HISS run on TaNb7N4 (P3m1), neutral N vacancy (site 1 of 4), 48-atom cell finished: DOS within ~0.4 eV of EF = 0.389 states/eV per atom
GAM run on NbS (P3m1) finished: DOS within ~0.4 eV of EF = 0.654 states/eV per atom
r2SCAN+SOC run on Ir₂Ni₃Cu₃Al₈ (P4mm), point defect Zn_{Cu} (next to 8 Al, 1 Cu and 5 Ir), 1 out of 6 finished: DOS within ~0.4 eV of EF = 0.326 states/eV per atom
HSE06 run on Au₁₂In₃Bi (Amm2), neutral point defect V_{Au} (site 4 of 7), 32-atom supercell finished: DOS within ~0.4 eV of EF = 0.250 states/eV per atom
BEEF-vdW run on ZrW₆B₇ (P-1), near configuration finished: DOS within ~0.4 eV of EF = 0.367 states/eV per atom
PBEsol run on K₂TaSnO₆ (Fm-3m), neutral point defect Sn_{K}, 30-atom supercell finished: DOS within ~0.4 eV of EF = 0.004 states/eV per atom
LDA run on Hf₂S (P6₃/mmc), point defect Te_{S}, 1 out of 8 finished: DOS within ~0.4 eV of EF = 0.476 states/eV per atom
r2SCAN run on Fe5PtPd2Ni2 (P4mm), Co substituting for Fe (next to 4 Fe, 4 Ni and 4 Pd), 20% Co finished: DOS within ~0.4 eV of EF = 0.702 states/eV per atom, electron spin polarization in an energy window around EF = -60.62 %, net spin magnetisation per cell = 16.26 Bohr magnetons, highest spin moment of any atom = 3.106 Bohr magnetons
r2SCAN run on 4H-NbSe2 (P-6m2), Rh substituting for Nb (site 2 of 3), 1 in 12 finished: DOS within ~0.4 eV of EF = 0.656 states/eV per atom
r2SCAN run on CaYPd₄In₂ (P-6m2), point defect Sc_{Ca}, 1 out of 4 finished: DOS within ~0.4 eV of EF = 0.503 states/eV per atom
PBEsol run on VCr₂Pt₈ (Immm) finished: DOS within ~0.4 eV of EF = 0.836 states/eV per atom, electron spin polarization in an energy window around EF = 29.58 %, Voigt–Reuss–Hill shear modulus = 97.37 GPa, Hill Young's modulus EH = 254.6 GPa, highest spin moment of any atom = 2.289 Bohr magnetons, Poisson's ratio (Hill) = 0.307
r2SCAN run on Nb₂Ir₉Rh (P4/mmm) finished: DOS within ~0.4 eV of EF = 0.755 states/eV per atom
PBEsol run on CuFeSe₂ (P-42m), point defect Pt_{Cu} (6-fold site), 1 out of 8 finished: DOS within ~0.4 eV of EF = 0.459 states/eV per atom, net spin magnetisation per cell = 0.000 Bohr magnetons, highest spin moment of any atom = 2.768 Bohr magnetons
r2SCAN run on La₅Si₂O₁₂ (C2/m) finished: DOS within ~0.4 eV of EF = 0.554 states/eV per atom
rev-vdW-DF2 run on Ta₄V₃C₇ (R-3m), point defect P_{C} (site 4 of 4), 4.76% P-doped finished: DOS within ~0.4 eV of EF = 0.468 states/eV per atom
optB88-vdW run on Zr₄PdAg (P4/mmm), neutral point defect V_{Zr} (13-fold site), 24-atom supercell finished: DOS within ~0.4 eV of EF = 0.806 states/eV per atom
LDA run on Mg₆YTi (P4/mmm) finished: DOS within ~0.4 eV of EF = 0.953 states/eV per atom, electron spin polarization in an energy window around EF = 1.92 %, highest spin moment of any atom = 0.662 Bohr magnetons
HSE06 run on TiSi2 (P3212), Sn substituting for Ti, 1 in 9 finished: DOS within ~0.4 eV of EF = 0.283 states/eV per atom
r2SCAN run on Zr₃Ti₂N₅ (I4/mmm), neutral point defect Zr_{Ti}, 50-atom supercell finished: DOS within ~0.4 eV of EF = 0.390 states/eV per atom
r2SCAN run on Sr₃Pd₄Bi₂Sb₂ (P-3m1), point defect Pb_{Bi}, 1 out of 8 finished: DOS within ~0.4 eV of EF = 0.325 states/eV per atom
HSE06 run on La₂Pt₂SbP (P3m1), neutral point defect P_{Pt} (next to 3 Sb), 24-atom supercell finished: DOS within ~0.4 eV of EF = 0.373 states/eV per atom
HSE06 run on PdAl₅ (I4/mcm), neutral point defect Nᵢ, 48-atom supercell finished: DOS within ~0.4 eV of EF = 0.209 states/eV per atom
r2SCAN+SOC run on NbIr₇ (Fm-3m), neutral point defect V_{Ir} (next to 10 Ir and 2 Nb), 32-atom supercell finished: DOS within ~0.4 eV of EF = 0.773 states/eV per atom
HSE06 run on AgAu₂Sn (Cmc2₁) finished: DOS within ~0.4 eV of EF = 0.240 states/eV per atom
PBEsol run on Hf5Sn3 (P63/mcm), Zr substituting for Hf (8-fold site), 1 in 20 finished: DOS within ~0.4 eV of EF = 0.605 states/eV per atom
optB88-vdW run on BaIrRhB2 (I-4m2) finished: DOS within ~0.4 eV of EF = 0.264 states/eV per atom
PBEsol run on Cu, point defect Co_{Cu}, 12.5% Co-doped finished: DOS within ~0.4 eV of EF = 0.732 states/eV per atom, electron spin polarization in an energy window around EF = -49.92 %, net spin magnetisation per cell = 0.925 Bohr magnetons, highest spin moment of any atom = 0.987 Bohr magnetons
HSE06+D3(BJ) run on 3R-TaS₂ finished: DOS within ~0.4 eV of EF = 0.511 states/eV per atom
r2SCAN run on Hf₂ZrCo₄Si₄ (Immm) finished: DOS within ~0.4 eV of EF = 0.619 states/eV per atom, mixing energy relative to Hf₃Co₄Si₄ and Zr₃Co₄Si₄ in the Immm structure = -16.26 meV/atom
rMS-RPBEl run on K₂BaTa₃O₉ (P-3m1) finished: DOS within ~0.4 eV of EF = 0.146 states/eV per atom
HSE06 run on VSb₂Se₄ (P-1), point defect Mo_{V} (site 1 of 2), 1 out of 4 finished: DOS within ~0.4 eV of EF = 0.130 states/eV per atom, electron spin polarization in an energy window around EF = -24.23 %, net spin magnetisation per cell = 11 Bohr magnetons, highest spin moment of any atom = 2.688 Bohr magnetons
LDA run on full-Heusler MnCo₂Al, point defect Ni_{Co}, 6.25% Ni-doped finished: DOS within ~0.4 eV of EF = 0.666 states/eV per atom, electron spin polarization in an energy window around EF = 63.02 %, net spin magnetisation per cell = 33.04 Bohr magnetons, highest spin moment of any atom = 2.599 Bohr magnetons